DFT results

Formula; Space group; System; Functional; Remark; Result
TiW; R3, rhombohedral; Ti-site vanadium (12-fold site), 1 out of 16; r2SCAN; -; mean density of states in a window of roughly ±0.4 eV centred on EF 0.977 states/eV per atom
Pd3NiSe4; P42/m, tetragonal; neutral native Ni interstitial (Ni_{i}), calculated in a cell of 32 atoms; rVV10; doubtful: the average over energy may be far from the value at the Fermi level itself, and can even change the other way; mean density of states in a window of roughly ±0.4 eV centred on EF 0.443 states/eV per atom
MgPt2Ga; Fmmm, orthorhombic; -; rev-vdW-DF2; -; atomic volume 15.1 Å³ per atom
Au2AgZn4; R-3m, rhombohedral; -; r2SCAN; -; E_form -0.17 eV atom⁻¹
Sc2Zn2O5; R3m, rhombohedral; Sc-site Y (Y_{Sc}) (5-fold site), 1 out of 8; DD-RSH-CAM; -; "computed largest energy gap near the Fermi level 5.461 eV; computed gap between the highest occupied and lowest unoccupied levels 5.461 eV"
FeIr2Ga4; C2/m; -; HSE06; -; computed VBM–CBM gap 0.00 eV
ZrCuAl; P-6m2, hexagonal; -; r²SCAN-L; -; mean density of states in a window of roughly ±0.4 eV centred on EF 0.599 states/eV per atom
PbSn2S3; P-3m1; (11-20) surface, 8.2 Å film; r²SCAN+rVV10; -; E_vac − E_VBM 4.59 eV